Computed values

r2SCAN with HSE06 band edges gives Zr on Ti's site in tetragonal PbTiO3 [P4mm] an only thermodynamically stable charge state of 0.00 e.
ωB97X-D3(BJ) predicts that gaseous AuH⁻ (doublet, anion of: gold monohydride) has a R_Au–H of 1.643 Å.
transition-state theory on HSE06-D3(BJ)//r2SCAN+rVV10 predicts that the reaction [C4H10N]H* + HfCp(NMe2)3 → [C4H10N]Hf(C5H5)(NMe2)2* + HNMe2 (HfCp(NMe2)3 = (cyclopentadienyl)tris(dimethylamido)hafnium) at a full inhibitor layer of butylamine (bound by BuNH2 → C4H11N*; 1.7 per nm²), less one molecule per cell, on amorphous Si3N4 with 4.3 NH2 and 4.3 NH per nm² (1.16 nm² cell, gas at 10 Pa) (remark: not checked against measurements; its edge-sharing tetrahedra may be unusually reactive; one patch of a glass that a learned potential made; the slab has a lower form; with estimated vibrations) has an Arrhenius activation energy at 250 °C, relative to the adsorbed state of 0.66 eV, a log10(k/s⁻¹) from the adsorbed state at 250 °C of 5.4, a log10(k_−1/s⁻¹) for the reverse step at 250 °C of 12.5 and a log10 of the fraction of impinging molecules that react at 250 °C of -2.6.
r2SCAN on r2SCAN+rVV10 geometries gives 2H-MoSe₂ (P63/mmc) with a substitutional Cl_Se density of 6.7×10²⁰ cm⁻³ (2.08% of the Se sublattice) (layered crystal in bulk form, neutral dopant superlattice, r2SCAN+rVV10 cell parameters of the undoped host, SOC excluded) (remark: not checked against measurements) an energy of the conduction valley at 0.25 of the way from K to H relative to the band edge (undoped host) of 0.179 eV, a change on doping in the energy of the conduction valley at 0.25 of the way from K to H relative to the band edge of 0.050 eV, a depth of the valence valley at K below the valence band edge (undoped host) of 0.323 eV and a change on doping in the depth of the valence valley at K below the valence band edge of -0.003 eV.